Q: What does DFT-r2SCAN give for V$_{5}$Al$_{2}$C$_{3}$ (No. 166) (+1.5% shear, axes [1-100] and [11-20])?
A: The calculated E$_{gap}$ is 0.00 eV.

Task: estimate the WC result for Mo$_{2}$Ag$_{2}$CoAl$_{3}$ (No. 99).
Answer: calculated E$_{gap}$ 0.00 eV

Task: estimate the revM06 result for ordered Mg$_{0.875}$Zn$_{0.125}$O (No. 166).
Answer: calculated E$_{gap}$ 7.77 eV

Q: What does DFT-HSE06 give for In$_{2}$Al$_{2}$P$_{3}$Sb (No. 160)?
A: The calculated E$_{gap}$ is 0.30 eV.

Task: estimate the DFT-r2SCAN result for FePtNi14 (Amm2) (-0.75% biaxial strain in the (100) plane).
Answer: calculated E$_{gap}$ 0.00 eV

Q: What does DFT-r2SCAN give for Rb$_{3}$SbO$_{4}$ (No. 44) (constrained to the Cs$_{3}$SbO$_{4}$ lattice)?
A: The calculated E$_{gap}$ is 2.91 eV.

Task: estimate the DFT-r2SCAN result for Y$_{5}$Ti$_{3}$N$_{8}$ (No. 166) (+1.6% strain applied along the [1-100] axis).
Answer: calculated E$_{gap}$ 0.00 eV

Task: estimate the DFT-HSE06 result for Al$_{3}$Se$_{3}$S (No. 166).
Answer: calculated E$_{gap}$ 0.00 eV

Task: estimate the TM result for Sn$_{2}$VMo$_{2}$Te$_{10}$ (No. 164).
Answer: calculated E$_{gap}$ 0.00 eV

Q: What does DFT-HSE06 give for TeSeO$_{4}$ (No. 46) (under biaxial strain of -4.5% in the (100) plane, other dimensions fixed)?
A: The calculated E$_{gap}$ is 3.87 eV.

Q: What does DFT-HSE06 give for YSc$_{4}$InN$_{6}$ (No. 10)?
A: The calculated E$_{gap}$ is 1.56 eV.

Q: What does HSEsol give for C8H10 (Pbca)?
A: The calculated E$_{gap}$ is 6.89 eV.

Task: estimate the DFT-HSE06 result for VAu2 (Cmcm) (+2.4% biaxial strain in the (010) plane).
Answer: calculated E$_{gap}$ 0.00 eV

Q: What does GW (G₀W₀@HSE06) give for SiGe$_{5}$O$_{12}$ (No. 8) (at 4.5 GPa)?
A: The calculated E$_{gap}$ is 7.18 eV.

Task: estimate the DFT-HSE06 result for Hf$_{2}$Nb$_{3}$MoN$_{6}$ (No. 38) (under biaxial strain of -3% in the (001) plane, other dimensions fixed).
Answer: calculated E$_{gap}$ 0.00 eV

Q: What does DFT-HSE06 give for ordered Cd$_{0.75}$Zn$_{0.25}$S (No. 166)?
A: The calculated E$_{gap}$ is 1.09 eV.